Calculations on orthorhombic Mn7C3 (space group Pnma) with r2SCAN meta-GGA yield a net magnetic moment of 0.00 μB/atom.
Calculations on MgCu2-type PrOs2 with r2SCAN+rVV10 (remark: 4f moments left out) yield a net magnetic moment of 0.00 μB/atom. In the lab, PrOs2 (P63/mmc) shows a saturation moment per atom of 0.333 μB (0 K).
With r2SCAN meta-GGA, we obtain for monoclinic Tl15Sr16AuBr32Cl16 (space group P2) a net magnetic moment of 0.00 μB/atom.
Calculations on monoclinic Ag (space group Cm) with r2SCAN+rVV10 yield a net magnetic moment of 0.00 μB/atom.